Simulation summary

Pd3PtP2Te6 (P-3m1) by r²SCAN-L -> DOS within ~0.4 eV of E<sub>F</sub> 0.415 states/eV per atom
Hf<sub>2</sub>TiC<sub>3</sub> (P-3m1, no. 164) by HSE -> DOS within ~0.4 eV of E<sub>F</sub> 0.107 states/eV per atom
MnGa<sub>2</sub>S<sub>2</sub>Se<sub>2</sub> (C2, no. 5) by B3LYP -> theoretical largest gap near E<sub>F</sub> 2.927 eV, theoretical energy of the lowest unoccupied state relative to the highest occupied state 2.927 eV, largest on-site spin moment 4.401 μ_B
Na<sub>2</sub>CdTiO<sub>4</sub> (I-4, no. 82), nitrogen substitutional on oxygen (N<sub>O</sub>), 1 in 16 by r²SCAN+D3(BJ)-ATM -> theoretical largest gap near E<sub>F</sub> 1.323 eV, theoretical energy of the lowest unoccupied state relative to the highest occupied state 1.323 eV
ordered Zr<sub>0.5</sub>Ti<sub>1.5</sub>Ge(100) (I4mm, no. 107), 7.4 Å film by r²SCAN -> theoretical band gap E<sub>g</sub> 0.00 eV
Ag<sub>2</sub>TeI<sub>4</sub> (I4/m, no. 87) by GLLB-SC -> theoretical smallest valence-to-conduction band gap at the same k-point 2.777 eV
GaAl<sub>3</sub>PSb<sub>3</sub> (Amm2, no. 38), selenium substitutional on phosphorus (Se<sub>P</sub>), 25% Se by r²SCAN -> lattice parameter a 4.287 Å, lattice constant b 8.504 Å, lattice constant c 11.94 Å, average nearest-neighbor distance at the 4-coordinate dopant site 2.636 Å, lattice volume change on a per-atom basis 1.279 %
LiYbCu<sub>2</sub>P<sub>2</sub> (P-3m1, no. 164) by r²SCAN (remark: doubtful) -> DOS within ~0.4 eV of E<sub>F</sub> 1.871 states/eV per atom